DFT results

* diamond cubic silicon in Fd-3m, no. 227, Cr_i, N↑ − N↓ equivalent to 5 μB at q = +1 and 4 μB at q = 0: DFT-r2SCAN ΔQ in the one-dimensional configuration coordinate diagram (+1/0) 0.59 amu^½ Å, largest atom displacement on changing charge state, +1/0 0.04 Å
* diamond-cubic germanium in Fd-3m, no. 227, C_Ge-H_i complex, M_tot = 1 μ_B at q = 0, M_tot = 0 μ_B at q = -1, metastable state at q = -1: DD-r²SCAN ΔQ in the one-dimensional configuration coordinate diagram (0/-1) 3.39 amu^½ Å, largest atom displacement on changing charge state, 0/-1 0.28 Å
* cubic diamond (carbon), Ni_C, N↑ − N↓ equivalent to 2 μB at q = 0 and 3 μB at q = -1: DD-r²SCAN (remark: the spin is unsure) ΔQ in the one-dimensional configuration coordinate diagram (0/-1) 0.81 amu^½ Å, largest atom displacement on changing charge state, 0/-1 0.08 Å
* monoclinic HfO2 in P21/c, Ni on Hf's site, net spin 1 μB at charge -1 and 2 μB at charge -2: DFT-r2SCAN (remark: the spin is unsure) ΔQ in the one-dimensional configuration coordinate diagram (-1/-2) 2.10 amu^½ Å, largest atom displacement on changing charge state, -1/-2 0.23 Å
* quartz (silica) in P3221, no. 154, Ir_i, M_tot = 2 μ_B at q = +1, M_tot = 1 μ_B at q = 0, metastable state at q = +1: DFT-HSE06 ΔQ in the one-dimensional configuration coordinate diagram (+1/0) 8.78 amu^½ Å, largest atom displacement on changing charge state, +1/0 0.52 Å
* H interstitial close to the Si(001)/Al2O3 interface, 7.9 Å into the Si from interface 2, the lower (001) face of Si against Al2O3, bonded to 2 Si at charge +1, bonded to 1 Si at charge -1: DFT-HSE06 (remark: one site in one model; this method missed its lab check; includes rebonding) ΔQ = (Σ m_i ΔR_i²)^½ between charge states +1 and -1 7.2 amu^½ Å
* zinc blende gallium arsenide in F-43m, no. 216, Ni_i, M_tot = 1 μ_B at q = +1, M_tot = 0 μ_B at q = 0, metastable state at q = 0: DFT-HSE06 ΔQ in the one-dimensional configuration coordinate diagram (+1/0) 10.82 amu^½ Å, largest atom displacement on changing charge state, +1/0 1.36 Å
* beta-silicon nitride, P_Si-H_i complex, N↑ − N↓ equivalent to 1 μB at q = +1 and 0 μB at q = 0: DFT-r2SCAN (remark: it has rearranged away from the named sites; one charge is never the lowest (negative U)) ΔQ in the one-dimensional configuration coordinate diagram (+1/0) 1.85 amu^½ Å, largest atom displacement on changing charge state, +1/0 0.51 Å
* sinoite (disilicon dinitride oxide), H_i, N↑ − N↓ equivalent to 1 μB at q = 0 and 0 μB at q = -1: HISS (remark: one charge is never the lowest (negative U)) ΔQ in the one-dimensional configuration coordinate diagram (0/-1) 3.50 amu^½ Å, largest atom displacement on changing charge state, 0/-1 1.43 Å
* Si3N4/Si(111) interface with a nearby nitrogen vacancy, at a depth of 2.2 Å in amorphous Si3N4 from interface 2, 3-fold coordinated by Si: DFT-HSE06 (remark: one site in one model; this method missed its lab check; includes rebonding) ΔQ = (Σ m_i ΔR_i²)^½ between charge states +1 and -1 12.3 amu^½ Å
* V_Ge center in the near-interface region of SiO2-on-Si0.75Ge0.25(001) with Si0.75Ge0.25 strained in plane to Si, depth in Si0.75Ge0.25 = 0.5 Å relative to interface 1, first-shell neighbours 1×Ge, 3×Si: DFT-HSE06 (remark: one site in one model; one charge is only metastable; includes a wider rearrangement of the stack; a lower state of another sort isn't counted; this method missed its lab check; includes rebonding) ΔQ = (Σ m_i ΔR_i²)^½ between charge states -1 and -2 18.4 amu^½ Å
* m-zirconia, W_Zr, N↑ − N↓ equivalent to 1 μB at q = +1 and 2 μB at q = 0: DD-r²SCAN ΔQ in the one-dimensional configuration coordinate diagram (+1/0) 1.61 amu^½ Å, largest atom displacement on changing charge state, +1/0 0.11 Å
* H interstitial close to the Si(111)/SiO2 interface, interface 2, 9.0 Å deep in Si, 2 bonded Si neighbours when charged +1, 1 when charged -1: DFT-HSE06 (remark: one site in one model; this method missed its lab check; includes rebonding) ΔQ = (Σ m_i ΔR_i²)^½ between charge states +1 and -1 4.7 amu^½ Å
* IGZO in P2/m, no. 10, Ir_Ga, ordered-cation model, N↑ − N↓ equivalent to 1 μB at q = +3 and 0 μB at q = +2: DD-r²SCAN ΔQ in the one-dimensional configuration coordinate diagram (+3/+2) 2.13 amu^½ Å, largest atom displacement on changing charge state, +3/+2 0.10 Å
* an O vacancy near the interface of amorphous HfO2 on amorphous InGa3Zn2O8, 2.0 Å into the amorphous HfO2 from interface 2, at a site bonded to 3 Hf: DFT-HSE06 (remark: one site in one model; one charge is only metastable; not converged with the cell's size; a charge may be bound only by the small cell; a lower structure may be missing; this method missed its lab check; includes rebonding) ΔQ = (Σ m_i ΔR_i²)^½ between charge states +2 and 0 12.7 amu^½ Å
* zinc blende Si0.5Ge0.5, Nb_Si, ordered-alloy cell, N↑ − N↓ equivalent to 1 μB with defect charge 0 and 2 μB with defect charge -1: DFT-HSE06 ΔQ in the one-dimensional configuration coordinate diagram (0/-1) 0.85 amu^½ Å, largest atom displacement on changing charge state, 0/-1 0.03 Å